Formula & Functional & Result & measured \\
\hline
body-centered cubic Mo & HSEsol & Debye temperature (Θ_D) 504 K & Debye temperature 375 K (calorimetric, fit at T near theta/2) \\
rock salt CsH & r2SCAN+rVV10 & shear modulus of a randomly oriented polycrystal 6.85 GPa; Young's modulus of a randomly oriented polycrystal 16.9 GPa; Poisson's ratio (polycrystalline average) 0.234; C11 28.9 GPa; C12 1.5 GPa; C13 1.5 GPa & - \\